α-WCl6
functional: optB88-vdW//rev-vdW-DF2
remark: not checked against measurements; has imaginary modes
free energy of formation at 200 °C from solid tungsten and Cl2 gas at 1 bar, with harmonic phonons: -0.792 eV atom⁻¹
free energy of formation at 300 °C from solid tungsten and Cl2 gas at 1 bar, with harmonic phonons: -0.729 eV atom⁻¹
free energy of formation at 400 °C from solid tungsten and Cl2 gas at 1 bar, with harmonic phonons: -0.666 eV atom⁻¹

Ti3O5 (space group C2/m, monoclinic)
functional: optB88-vdW//rev-vdW-DF2
remark: not checked against measurements
free energy of formation at 200 °C from solid titanium and O2 gas at 1 bar, with harmonic phonons: -2.931 eV atom⁻¹
free energy of formation at 300 °C from solid titanium and O2 gas at 1 bar, with harmonic phonons: -2.872 eV atom⁻¹
free energy of formation at 400 °C from solid titanium and O2 gas at 1 bar, with harmonic phonons: -2.813 eV atom⁻¹